| Compound | Case | Functional | Remark | Result |
|---|---|---|---|---|
| pristine platinum (111) substrate | C atom (bonded to 3 H and C; C-C 1.49 Å) of intact adsorbed acetylacetone (enol), 0.94 nm⁻² coverage | r2SCAN+rVV10 | - | shortest C–H bond 1.09 angstrom; d_max(C–H) 1.10 angstrom; perpendicular height above the outermost heavy atom of the adsorbate-free substrate 3.2 angstrom |
| low-cristobalite SiO2 (101) facet terminated by single silanols at 4.9/nm² | C atom (in C5H15N2O3Sn; bonded to 3 H and N; one of 4 alike) of the adsorbed product of the step O-SnMe(NMe2)2* + O3 → O-Sn(NMe2)2(OOOMe)* (earlier: SnMe(NMe2)3 binds at O-H and loses NMe2 as HNMe2), 0.61 nm⁻² coverage | r2SCAN+rVV10 | the product may have lower forms | shortest C–H bond 1.09 angstrom; d_max(C–H) 1.10 angstrom; d_C-N 1.47 angstrom; perpendicular height above the outermost heavy atom of the adsorbate-free substrate 1.9 angstrom |
| hydroxylated hexagonal La2O3(0001) (10.0 OH/nm²) | C atom (in C12H29N3Ta; bonded to 2 H, N and C; 2.4 Å above the adsorbate-free surface's top heavy atom; one of 3 alike) of the adsorbed product of the step O-H* + Ta(NtBu)(NEt2)3 → O-Ta(NtBu)(NEt2)2* + HNEt2, 0.83 nm⁻² coverage | r2SCAN+rVV10 | one of several forms of this termination; the surface is metastable, as it has a lower form; the product may have lower forms | shortest C–H bond 1.09 angstrom; d_max(C–H) 1.10 angstrom; d_C-N 1.46 angstrom; length of the C–C bond 1.53 angstrom |